Calculated properties

In2Ga4Te5Se, neutral Se-on-Te antisite (site 5 of 5) in a sheet, 36-atom cell by r2SCAN (remark: doubtful) => IP 5.4 eV
(110)-oriented Cu2O3 surface (Fdd2, orthorhombic), 14.9 Å slab by r2SCAN => IP 7.3 eV
(100)-oriented MgC2 surface (P4_2/mnm, tetragonal), 7.8 Å slab by r2SCAN => IP 6.5 eV
(110)-oriented La2YCu3O6 surface (C2/m, monoclinic), 10.8 Å slab by HSE06 => IP 4.9 eV
(11-20)-oriented CsIBr2 surface (R-3m, rhombohedral), 6.4 Å slab by r2SCAN+SOC => IP 6.3 eV
SrMg2As2 (P-3m1), (10-11) surface, 13.5 Å film by r2SCAN => IP 3.9 eV
(001)-oriented PbF3 surface (Fm-3m, cubic), 4.5 Å slab by PBEsol => IP 8.3 eV
Cd2HgS2Te (I-4m2), (100) surface, 6.5 Å film by vdW-DF3-opt1 => IP 5.4 eV